[DFT-r2SCAN] La2Rh2Sn in P4/mbm, (211) surface (remark: perhaps lowered by a distortion): surface energy γ = 0.90 J/m2
[DFT-HSE06] HgGaSbTe in No. 160: calculated E_g^dir = 0.15 eV, calculated band gap including spin-orbit coupling = 0.00 eV, theoretical density = 6.76 g/cc, energy relative to competing phases = 11 meV atom⁻¹